Computed values

theta-Al$_2$O$_3$ (space group C2/m), fluorine-for-oxygen substitution, on the O site with 3 Al neighbours at a mean 1.79 Å, net spin 0 μB at charge +1 and 1 μB at charge 0, in a metastable form at charge +1 | HSE06 (remark: one charge is never the lowest (negative U); from an extrapolated curve; such values missed their lab check) | relaxation energy (charge 0, from the geometry of charge +1) 2.35 eV | Huang Rhys factor (charge 0, from the geometry of charge +1) 40
baddeleyite-type HfO$_2$, tungsten interstitial defect, net spin 1 μB at charge -1 and 0 μB at charge -2 | DD-r2SCAN (remark: such values missed their lab check) | relaxation energy (charge -1, from the geometry of charge -2) 0.81 eV | Huang Rhys factor (charge -1, from the geometry of charge -2) 34 | effective phonon energy (charge -1, along the -1/-2 configuration coordinate) 17 meV | relaxation energy (charge -2, from the geometry of charge -1) 1.01 eV | Huang Rhys factor (charge -2, from the geometry of charge -1) 44 | effective phonon energy (charge -2, along the -1/-2 configuration coordinate) 18 meV
alpha-quartz SiO$_2$ (space group P3$_2$21), pair made of a tin-for-silicon substitution and a missing silicon atom, net spin 0 μB at charge -2 and 1 μB at charge -3 | r²SCAN (remark: the same atoms are lower as another defect; a lower electronic state was found; it has rearranged away from the named sites; one charge is never the lowest (negative U); an unsure charge correction; such values missed their lab check) | relaxation energy (charge -2, from the geometry of charge -3) 4.03 eV
4H-SiC, pair made of an aluminum-for-silicon substitution and an aluminum-for-silicon substitution, on the quasi-cubic site of Si and the quasi-cubic site of Si, net spin 2 μB at charge 0 and 1 μB at charge -1, in a metastable form at charge -1 | DD-r2SCAN (remark: the spin is unsure; such values missed their lab check) | relaxation energy (charge 0, from the geometry of charge -1) 0.12 eV | Huang Rhys factor (charge 0, from the geometry of charge -1) 1.4 | effective phonon energy (charge 0, along the 0/-1 configuration coordinate) 50 meV | relaxation energy (charge -1, from the geometry of charge 0) 0.14 eV | Huang Rhys factor (charge -1, from the geometry of charge 0) 1.6 | effective phonon energy (charge -1, along the 0/-1 configuration coordinate) 60 meV